First-principles data

Formula; Case; Method; Remark; Initial-state oxygen 1s core-electron binding energy minus its mean value in the film without defects [eV]; Defect-induced initial-state shift in the O 1s binding energy of the same atom [eV]
amorphous indium gallium zinc oxide with an atomic ratio of In:Ga:Zn = 4:1:1; "O atom (bonded to 2 In and 1 Ga; to 3 In and 1 Ga without the defect; 3.72 Å from the defect) at interstitial H (charge -1; as a hydroxyl; nearest metals Ga at 2.4 Å, In at 2.6 Å, In at 2.7 Å, In at 2.8 Å and In at 3.2 Å)"; DFT-r2SCAN; "not checked against measurements; a learned potential made the glass; metals trap two of the electrons, and in HSE06 such forms are almost never as stable as charge +1; includes a lasting rearrangement of the glass; without the cell's charged background, about 0.2 eV higher per unit of positive charge; with the core hole its sign may differ"; 0.10; -0.20
amorphous In-Ga-Zn oxide (In:Ga:Zn = 1:3:6); "O atom (bonded to 1 In and 3 Zn; 3.43 Å from the defect) at an O vacancy (charge +2; the missing O was bonded to 4 Zn; nearest metals Zn at 2.2 Å, Zn at 2.3 Å, Zn at 2.5 Å, Zn at 2.6 Å and Zn at 2.7 Å)"; DFT-r2SCAN; "not checked against measurements; a learned potential made the glass; without the cell's charged background, about 0.2 eV higher per unit of positive charge; with the core hole its sign may differ"; 0.57; 0.33
amorphous InGaZnO4 (cooled at 3 K/ps); "O atom (bonded to 2 Ga and 1 Zn; 3.61 Å from the defect) at interstitial H (charge +1; as a hydroxyl; nearest metals Ga at 2.3 Å, Zn at 2.4 Å, Zn at 2.5 Å, Ga at 2.6 Å and Zn at 3.2 Å)"; DFT-r2SCAN; "not checked against measurements; a learned potential made the glass; without the cell's charged background, about 0.2 eV higher per unit of positive charge; with the core hole its sign may differ"; 0.15; 0.11
amorphous indium gallium zinc oxide with an atomic ratio of In:Ga:Zn = 4:2:3; "O atom (bonded to 1 In and 2 Ga; 3.37 Å from the defect) at an O vacancy (charge 0; the missing O was bonded to 2 In and 2 Ga; nearest metals Ga at 1.5 Å, Ga at 1.9 Å, In at 2.4 Å, In at 2.5 Å and Zn at 3.5 Å)"; DFT-r2SCAN; "not checked against measurements; a learned potential made the glass; it may ionize in a larger cell; with the core hole its sign may differ"; 0.01; -0.09
amorphous In-Ga-Zn oxide (In:Ga:Zn = 3:1:2); "O atom (bonded to 1 In, 1 Ga and 2 Zn; 3.41 Å from the defect) at an O vacancy holding two H (charge 0; as two H on metals; the missing O was bonded to 2 In and 1 Ga; nearest metals Ga at 1.8 Å, In at 2.1 Å, In at 2.4 Å, Ga at 3.4 Å and Zn at 3.5 Å)"; DFT-r2SCAN; "not checked against measurements; a learned potential made the glass; with the core hole its sign may differ"; 0.14; -0.13
amorphous In-Ga-Zn oxide (In:Ga:Zn = 2:1:1); "O atom (bonded to 4 In; 2.82 Å from the defect) at an O vacancy holding two H (charge 0; as two H on metals; the missing O was bonded to 2 In and 2 Zn; nearest metals Zn at 2.0 Å, In at 2.1 Å, In at 2.2 Å, Zn at 2.5 Å and Zn at 3.4 Å)"; DFT-r2SCAN; "not checked against measurements; a learned potential made the glass; with the core hole its sign may differ"; 0.07; 0.09
In2O3 in the amorphous state; "O atom (bonded to 4 In; 3.01 Å from the defect) at interstitial H (charge -1; as a hydroxyl; nearest metals In at 2.9 Å, In at 2.9 Å, In at 2.9 Å, In at 3.0 Å and In at 3.0 Å)"; DFT-r2SCAN; "not checked against measurements; a learned potential made the glass; it may ionize in a larger cell; metals trap two of the electrons, and in HSE06 such forms are almost never as stable as charge +1; includes a lasting rearrangement of the glass; without the cell's charged background, about 0.2 eV higher per unit of positive charge; with the core hole its sign may differ"; 0.06; -0.23
amorphous indium gallium zinc oxide with an atomic ratio of In:Ga:Zn = 1:1:2; "O atom (bonded to 2 Ga and 1 Zn; 2.77 Å from the defect) at interstitial H (charge -1; as a hydroxyl; nearest metals Zn at 2.4 Å, Ga at 2.6 Å, Ga at 2.7 Å, Zn at 3.0 Å and Ga at 3.0 Å)"; DFT-r2SCAN; "not checked against measurements; a learned potential made the glass; metals trap two of the electrons, and in HSE06 such forms are almost never as stable as charge +1; without the cell's charged background, about 0.2 eV higher per unit of positive charge; with the core hole its sign may differ"; 0.09; -0.22
In-Zn-O in the amorphous phase (In:Zn at. ratio 1:1); "O atom (bonded to 2 In and 2 Zn; 3.34 Å from the defect) at an O vacancy holding two H (charge +2; as one H on metal and a hydroxyl; the missing O was bonded to 3 In and 1 Zn; nearest metals Zn at 1.9 Å, In at 2.2 Å, In at 2.2 Å, In at 2.7 Å and Zn at 3.3 Å)"; DFT-r2SCAN; "not checked against measurements; a learned potential made the glass; the structure isn't a minimum in HSE06; without the cell's charged background, about 0.2 eV higher per unit of positive charge; with the core hole its sign may differ"; -0.14; 0.06
amorphous indium gallium zinc oxide with an atomic ratio of In:Ga:Zn = 2:1:3; "O atom (bonded to 2 In and 1 Zn; to 3 In and 1 Zn without the defect; 3.04 Å from the defect) at an O vacancy holding one H (charge +1; as H on metal; the missing O was bonded to 1 In and 2 Zn; nearest metals Zn at 2.0 Å, Zn at 2.2 Å, In at 2.5 Å, Zn at 3.0 Å and In at 3.1 Å)"; DFT-r2SCAN; "not checked against measurements; a learned potential made the glass; without the cell's charged background, about 0.2 eV higher per unit of positive charge; with the core hole its sign may differ"; 0.31; 0.08
amorphous indium gallium zinc oxide with an atomic ratio of In:Ga:Zn = 1:1:4; "O atom (bonded to 1 Ga and 3 Zn; 3.93 Å from the defect) at interstitial H (charge +1; as a hydroxyl; nearest metals In at 2.5 Å, Zn at 2.5 Å, Zn at 2.5 Å, Zn at 2.7 Å and In at 2.8 Å)"; DFT-r2SCAN; "not checked against measurements; a learned potential made the glass; includes a lasting rearrangement of the glass; without the cell's charged background, about 0.2 eV higher per unit of positive charge; with the core hole its sign may differ"; -0.22; -0.10
amorphous indium gallium zinc oxide with an atomic ratio of In:Ga:Zn = 5:1:6; "O atom (bonded to 2 In and 1 Ga; 2.94 Å from the defect) at an O vacancy (charge +2; the missing O was bonded to 3 In; nearest metals In at 2.3 Å, In at 2.5 Å, In at 3.0 Å, In at 3.2 Å and In at 3.3 Å)"; DFT-r2SCAN; "not checked against measurements; a learned potential made the glass; includes a lasting rearrangement of the glass; without the cell's charged background, about 0.2 eV higher per unit of positive charge; with the core hole its sign may differ"; 0.38; 0.64
In-Zn-O in the amorphous phase (In:Zn at. ratio 1:3); "O atom (neighbours Zn at 1.88 Å (which has 3 O), Zn at 1.94 Å (3 O), Zn at 1.94 Å (4 O), Zn at 2.07 Å (5 O); 2.75 Å from the defect) at an O vacancy holding one H (charge +1; as H on metal; the missing O was bonded to 2 In and 1 Zn; nearest metals Zn at 1.8 Å, In at 2.1 Å, Zn at 2.7 Å, In at 2.7 Å and Zn at 2.9 Å)"; DFT-r2SCAN; "not checked against measurements; a learned potential made the glass; includes a lasting rearrangement of the glass; without the cell's charged background, about 0.2 eV higher per unit of positive charge; with the core hole its sign may differ"; 0.22; 0.63
Ga-Zn-O in the amorphous phase (Ga:Zn at. ratio 2:1); "O atom (bonded to 2 Ga and 1 Zn; 3.47 Å from the defect) at an O vacancy holding one H (charge +1; as H on metal; the missing O was bonded to 2 Ga and 1 Zn; nearest metals Ga at 1.8 Å, Zn at 2.2 Å, Ga at 2.8 Å, Ga at 3.1 Å and Ga at 3.3 Å)"; DFT-r2SCAN; "not checked against measurements; a learned potential made the glass; without the cell's charged background, about 0.2 eV higher per unit of positive charge; with the core hole its sign may differ"; -0.35; -0.36
amorphous indium gallium zinc oxide with an atomic ratio of In:Ga:Zn = 1:3:2; "O atom (bonded to 2 Ga and 1 Zn; 3.67 Å from the defect) at an O vacancy holding one H (charge +1; as H on metal; the missing O was bonded to 3 Ga and 1 Zn; nearest metals Ga at 1.8 Å, Ga at 2.2 Å, Ga at 2.3 Å, Zn at 2.3 Å and Ga at 2.9 Å)"; DFT-r2SCAN; "not checked against measurements; a learned potential made the glass; without the cell's charged background, about 0.2 eV higher per unit of positive charge; with the core hole its sign may differ"; 0.18; 0.17
amorphous indium gallium zinc oxide with an atomic ratio of In:Ga:Zn = 2:3:1; "O atom (bonded to 2 In and 2 Zn; 3.50 Å from the defect) at an O vacancy holding one H (charge -1; as H on metal; the missing O was bonded to 2 In, 1 Ga and 1 Zn; nearest metals In at 1.5 Å, In at 1.8 Å, In at 2.6 Å, In at 2.8 Å and Ga at 3.4 Å)"; DFT-r2SCAN; "not checked against measurements; a learned potential made the glass; metals trap two of the electrons, and in HSE06 such forms are almost never as stable as charge +1; without the cell's charged background, about 0.2 eV higher per unit of positive charge; with the core hole its sign may differ"; 0.30; -0.03